r²SCAN gives trigonal CaInVF6 [#149] (-1.5% [0001] uniaxial strain) (remark: without LO-TO splitting) a maximum zone-center phonon frequency (no LO-TO splitting) of 501 cm^-1.